Crystal & System & Functional & Remark & Result \\
\hline
an interstitial O2 molecule in amorphous In-Ga oxide (In:Ga = 3:1) & at a site beside a void where it rests at charge 0 as a triplet O2 molecule, with O bonded to In at 2.64 Å, and O bonded to In at 2.51 Å, In at 2.51 Å & DFT (r2SCAN) & a learned potential made the glass; not checked against measurements, and a related check on crystals missed; one site in one model; includes a lasting rearrangement of the glass & transition level below conduction band (0/-2) 0.59 eV; transition level below conduction band (0/-1) 0.95 eV; transition level below conduction band (-1/-2) 0.23 eV \\
interstitial O in amorphous InGaZnO4 of low density (4.75 g/cm³) & at a site where it rests at charge 0 as a peroxide ion, with O bonded to Zn at 1.92 Å, In at 2.20 Å, and O bonded to In at 2.14 Å, In at 2.31 Å & hybrid DFT (HSE06) & a learned potential made the glass; not checked against measurements, and a related check on crystals missed; a single hole may be bound too weakly; one site in one model; includes a lasting rearrangement of the glass & transition level below conduction band (0/-1) 0.29 eV; transition level below conduction band (-1/-2) 1.22 eV; transition level above valence band (0/-1) 2.47 eV; transition level above valence band (-1/-2) 1.54 eV \\
+2 charge state of the peroxide created when holes self-trap in amorphous 5:1:3 In-Ga-Zn oxide & localized within a few Å of a VBM O site, initially with d(O–Zn) = 1.90, 1.94, 1.95 Å and d(O–In) = 2.64 Å & DD-PBE0 & a learned potential made the glass; not checked against measurements, and a related check on crystals missed; one site in one model & transition level below conduction band (+2/0) 1.41 eV; transition level above valence band (+2/0) 1.47 eV \\
N-doped amorphous In-Ga-O (one N_O, In:Ga = 1:1) & O site, original bond lengths 2.02 Å (Ga) and 2.09, 2.17, 2.33 Å (In) & HISS & a learned potential made the glass; not checked against measurements, and a related check on crystals missed; one site in one model & transition level below conduction band (+1/-1) 1.91 eV; transition level above valence band (+1/-1) 1.87 eV \\
interstitial H in amorphous In-Ga-Zn oxide (In:Ga:Zn = 2:1:1) & 171-atom sample no. 1 & hybrid DFT (HSE06) & a learned potential made the glass; not checked against measurements; the RPA puts such levels lower in energy & transition level below conduction band (+1/-1, between each charge's most stable site, counting only the hydride at -1) -0.92 eV; transition level below conduction band (+1/-1, between each charge's most stable site) -0.58 eV \\
chlorine substituting for oxygen in amorphous indium gallium zinc oxide (In:Ga:Zn = 1:4:1) & oxygen position formerly bound to gallium (1.91 Å), zinc (1.92 Å) and indium (2.44 Å) & HSE06 (relaxed in HSE06) & a learned potential made the glass; not checked against measurements; one site in one model; includes a lasting rearrangement of the glass & transition level below conduction band (+1/-1) -1.04 eV \\
H interstitial defect in amorphous Ga$_{2}$O$_{3}$ & sample-averaged value & hybrid DFT (HSE06) & a learned potential made the glass; not checked against measurements; the RPA puts such levels lower in energy & transition level below conduction band (+1/-1, between each charge's most stable site, counting only the hydride at -1) -0.16 eV; transition level below conduction band (+1/-1, between each charge's most stable site) 0.00 eV \\
N on O's site in amorphous Ga-Zn oxide (Ga:Zn = 1:2) & at an O site originally bonded to Zn at 1.90 Å, Zn at 1.92 Å, Zn at 1.95 Å, Zn at 2.04 Å & DD-PBE0 & a learned potential made the glass; not checked against measurements, and a related check on crystals missed; one site in one model & transition level below conduction band (+1/-1) 1.88 eV; transition level above valence band (+1/-1) 2.26 eV \\
N-doped amorphous Ga-Zn-O (one N_O, Ga:Zn = 1:1) & at the oxygen site bound to gallium at 1.83 and 1.88 Å and to zinc at 1.99 Å before defect formation & DD-PBE0 & a learned potential made the glass; not checked against measurements, and a related check on crystals missed; a single hole may be bound too weakly; one site in one model & transition level below conduction band (+1/0) 2.01 eV; transition level below conduction band (0/-1) 1.66 eV; transition level above valence band (+1/0) 2.23 eV; transition level above valence band (0/-1) 2.57 eV \\
N-doped amorphous In-Ga-O (one N_O, In:Ga = 1:2) & at an O site with original Ga–O bond lengths of 1.87, 1.88 and 2.04 Å & HISS & a learned potential made the glass; not checked against measurements, and a related check on crystals missed; one site in one model & transition level below conduction band (+1/-1) 1.19 eV; transition level above valence band (+1/-1) 2.76 eV \\
H_i in a-In-Ga-O (In:Ga = 1:5) & N = 180 atoms, sample 8 & HISS & a learned potential made the glass; not checked against measurements & transition level below conduction band (+1/-1, between each charge's most stable site, counting only the hydride at -1) -0.03 eV; transition level below conduction band (+1/-1, between each charge's most stable site) 0.21 eV \\
N-doped amorphous In-Zn-O (one N_O, In:Zn = 1:5) & O site originally coordinated by three Zn at 1.96, 1.98 and 2.00 Å and one In at 2.23 Å & DFT (r2SCAN) & a learned potential made the glass; not checked against measurements, and a related check on crystals missed; a single hole may be bound too weakly; one site in one model; the holes would rather be in the valence band & transition level below conduction band (+1/0) 0.87 eV; transition level above valence band (+1/0) -0.01 eV \\
Ti adsorbed on free-standing single-layer h-BN & - & dielectric-dependent range-separated hybrid r2SCAN & the conduction band edge is a weakly bound state; such values missed their lab check & transition level below conduction band (+2/+1) 7.75 eV; transition level below conduction band (+1/0) 4.02 eV \\
fluorine substituting for oxygen in amorphous indium gallium zinc oxide (In:Ga:Zn = 2:1:2) & oxygen position formerly bound to gallium (1.80 Å), zinc (1.96 Å) and indium (2.10 Å) & HISS & a learned potential made the glass; not checked against measurements; one site in one model & transition level below conduction band (+1/-1) -0.53 eV \\
O_i in a-In-Zn-O (In:Zn = 1:2) & at a site where it rests at charge 0 as a peroxide ion, with O bonded to Zn at 1.94 Å, In at 2.29 Å, In at 2.55 Å, and O bonded to Zn at 1.99 Å, In at 2.18 Å & DD-PBE0 & a learned potential made the glass; not checked against measurements, and a related check on crystals missed; one site in one model & transition level below conduction band (0/-2) 1.45 eV; transition level above valence band (0/-2) 1.47 eV \\
oxygen vacancy in amorphous indium–zinc oxide (In:Zn atomic ratio 1:1) & N = 162 atoms, sample 4 & HISS & a learned potential made the glass; not checked against measurements & transition level below conduction band (+2/0, between each charge's most stable site) -0.07 eV \\
F on O's site in amorphous In-Ga-Zn oxide (In:Ga:Zn = 4:1:1) & at an O site originally bonded to Ga at 1.85 Å, Ga at 1.87 Å, In at 2.13 Å & DD-PBE0 & a learned potential made the glass; not checked against measurements; one site in one model; includes a lasting rearrangement of the glass & transition level below conduction band (+1/-1) -1.39 eV \\
O interstitial in amorphous In-Ga-Zn-O (In:Ga:Zn = 3:2:1) & at a site where it rests at charge 0 as a peroxide ion, with O bonded to In at 2.35 Å, In at 2.38 Å, In at 2.44 Å, and O bonded to In at 2.13 Å, In at 2.17 Å, In at 2.43 Å & HSE06 (relaxed in HSE06) & a learned potential made the glass; not checked against measurements, and a related check on crystals missed; the RPA puts such levels lower in energy; one site in one model & transition level below conduction band (0/-2) 1.10 eV \\
O interstitial in amorphous In-Ga-Zn-O (In:Ga:Zn = 4:2:3) & at a site where it rests at charge 0 as a peroxide ion, with O bonded to Ga at 1.89 Å, Zn at 2.09 Å, and O bonded to Ga at 2.05 Å, Zn at 2.25 Å, In at 2.40 Å & DD-PBE0 & a learned potential made the glass; not checked against measurements, and a related check on crystals missed; one site in one model & transition level below conduction band (0/-2) 0.93 eV; transition level above valence band (0/-2) 2.14 eV \\
N-doped amorphous In-Zn-O (one N_O, In:Zn = 5:1) & O site, original bond lengths 2.07 Å (Zn) and 2.16, 2.19, 2.33 Å (In) & DD-PBE0 & a learned potential made the glass; not checked against measurements, and a related check on crystals missed; a single hole may be bound too weakly; one site in one model & transition level below conduction band (0/-1) 1.07 eV; transition level above valence band (0/-1) 1.47 eV \\
nitrogen substituting for oxygen in amorphous indium gallium zinc oxide (In:Ga:Zn = 2:3:1) & on the oxygen site formerly bound to gallium at 1.91 Å, zinc at 1.95 and 1.98 Å and indium at 2.20 Å & hybrid DFT (HSE06) & a learned potential made the glass; not checked against measurements, and a related check on crystals missed; a single hole may be bound too weakly; one site in one model; includes a lasting rearrangement of the glass & transition level below conduction band (+1/0) 0.72 eV; transition level above valence band (+1/0) 2.01 eV \\
interstitial O in amorphous In-Ga-Zn oxide (In:Ga:Zn = 1:3:6) & at a site where it rests at charge 0 as a peroxide ion, with O bonded to Ga at 1.92 Å, Zn at 2.02 Å, and O bonded to Zn at 2.05 Å, Zn at 2.06 Å, In at 2.65 Å & hybrid DFT (HSE06) & a learned potential made the glass; not checked against measurements, and a related check on crystals missed; a single hole may be bound too weakly; one site in one model & transition level below conduction band (0/-1) 0.72 eV; transition level below conduction band (-1/-2) 1.55 eV; transition level above valence band (0/-1) 1.81 eV; transition level above valence band (-1/-2) 0.98 eV \\
interstitial H in amorphous Ga-Zn oxide (Ga:Zn = 5:1) & 174-atom sample no. 8 & DD-PBE0 & a learned potential made the glass; not checked against measurements & transition level below conduction band (+1/-1, between each charge's most stable site, counting only the hydride at -1) 0.29 eV; transition level below conduction band (+1/-1, between each charge's most stable site) 0.34 eV \\
nitrogen substituting for oxygen in amorphous indium gallium zinc oxide (In:Ga:Zn = 1:3:2) & averaged across sites & DD-PBE0 & a learned potential made the glass; not checked against measurements, and a related check on crystals missed; a single hole may be bound too weakly & transition level below conduction band (+1/0) 1.68 eV; transition level below conduction band (0/-1) 1.61 eV; transition level above valence band (+1/0) 2.28 eV; transition level above valence band (0/-1) 2.34 eV \\
nitrogen substituting for oxygen in amorphous indium gallium zinc oxide (In:Ga:Zn = 3:1:2) & on the oxygen site formerly bound to gallium at 1.85 Å, zinc at 2.02 and 2.05 Å and indium at 2.11 Å & HISS & a learned potential made the glass; not checked against measurements, and a related check on crystals missed; a single hole may be bound too weakly; one site in one model; includes a lasting rearrangement of the glass & transition level below conduction band (+1/0) 0.75 eV; transition level above valence band (+1/0) 2.29 eV \\
O$_{2}$_i molecule in a-In-Ga-Zn-O at an In:Ga:Zn atomic ratio of 2:1:3 & at a site beside a void where it rests at charge 0 as a triplet O2 molecule, with O bonded to Zn at 2.32 Å, and O bonded to Zn at 2.35 Å & HISS & a learned potential made the glass; not checked against measurements, and a related check on crystals missed; one site in one model & transition level below conduction band (-1/-2) 1.30 eV \\
interstitial H in amorphous In-Ga-Zn oxide (In:Ga:Zn = 1:2:1) & mean over samples & DD-PBE0 & a learned potential made the glass; not checked against measurements & transition level below conduction band (+1/-1, between each charge's most stable site, counting only the hydride at -1) -0.20 eV; transition level below conduction band (+1/-1, between each charge's most stable site) 0.00 eV \\
H_i in a-Ga-Zn-O (Ga:Zn = 1:5) & N = 150 atoms, sample 7 & HISS & a learned potential made the glass; not checked against measurements & transition level below conduction band (+1/-1, between each charge's most stable site, counting only the hydride at -1) -0.26 eV; transition level below conduction band (+1/-1, between each charge's most stable site) -0.22 eV \\
oxygen vacancy in amorphous indium–zinc oxide (In:Zn atomic ratio 2:1) & N = 168 atoms, sample 3 & DD-PBE0 & a learned potential made the glass; not checked against measurements; corrected for the glass's own relaxation & transition level below conduction band (+2/0, between each charge's most stable site) -0.15 eV \\
O_i in a-In-Ga-O (In:Ga = 2:1) & site that forms a peroxide in charge state 0, with one O bonded to In at 2.26 and 2.35 Å and the other to Ga at 1.93 Å and In at 2.21 and 2.40 Å & DD-PBE0 & a learned potential made the glass; not checked against measurements, and a related check on crystals missed; one site in one model; includes a lasting rearrangement of the glass & transition level below conduction band (0/-2) 1.55 eV; transition level above valence band (0/-2) 1.80 eV \\